DFT results

Within DFT (r2SCAN), HfSiO4 [I41/amd] (+1% biaxial strain in the (001) plane) is found to have a strain energy Es of 2.734 meV per atom and an average of the two in-plane principal stresses (tension taken as positive) of 3.976 GPa.
Within DFT-PBEsol, orthorhombic SnSi₃ [Cmcm] (-1.5% biaxial strain in the (100) plane) is found to have a unit-cell parameter a of 8.265 Å, a lattice parameter b of 11.35 Å, a c-axis lattice parameter of 3.865 Å, a density of 3.718 g/cc, a mean nearest-neighbour (NN) spacing of 2.411 Å and a shortest bond length from Si to its first coordination sphere of 2.354 Å.
orthorhombic BeZn₄SeTe₄ [Imm2] (+0.5% biaxial strain in the (100) plane) was studied in DFT (r2SCAN), where its unit-cell parameter a equals 4.183 Å, its lattice parameter b equals 4.217 Å, its c-axis lattice parameter equals 29.85 Å, its density equals 5.423 g/cc, its mean nearest-neighbour (NN) spacing equals 2.550 Å and its shortest bond length from Zn to its first coordination sphere equals 2.499 Å.
Within DFT (r2SCAN), tetragonal Na₂AgPO₄ [I4̄2m] is found to have a unit-cell parameter a of 4.872 Å, a c-axis lattice parameter of 9.170 Å, a density of 3.797 g/cc and a mean nearest-neighbour (NN) spacing of 1.829 Å.
Within DFT-PBEsol, tetragonal V₃Cu₂ [I4/mmm] is found to have a mean atomic volume of 12.3 Å3/atom.
rhombohedral Rb₃YBr₆ [R3̄] was studied in LAK, where its calculated VBM–CBM gap equals 4.89 eV.
Within PET-OMat-S+D3(BJ) (machine-learned potential), rhombohedral BaMg₂Bi₂O₈ [R3̄] is found to have a K0 of 53 GPa.
monoclinic Sn₅S₂SeTe₂ [C2/m] was studied in MACE-MPA-0 (machine-learned potential), where its mean atomic volume equals 28.6 Å3/atom.
Hf3TiPd2 [P4mm] was studied in PET-OMat-S (machine-learned potential), where its elastic tensor component C44 equals 63.77 GPa, its νH equals 0.340, its longitudinal acoustic velocity (polycrystalline average) equals 4.057 km/s, its polycrystalline transverse sound velocity equals 2.000 km/s and its Debye temperature ΘD from the average sound velocity equals 251.8 K.
Within SevenNet-l3i5 (machine-learned potential), orthorhombic Cu₂GeS₂Te [Imm2] (-1% uniaxial strain along [010]) is found to have a minimum optical phonon frequency ω_min at the Γ point (imaginary modes negative) of 63.65 1/cm.
monoclinic Ag₂CdGeTe₂Se₂ [C2] was studied in hybrid DFT (HSE06), where its heat of formation equals -0.33 eV per atom.
CaWO4 [I41/a] (at 6 GPa) was studied in hybrid DFT (HSE06), where its minimum optical phonon frequency ω_min at the Γ point (imaginary modes negative) equals 81.19 1/cm.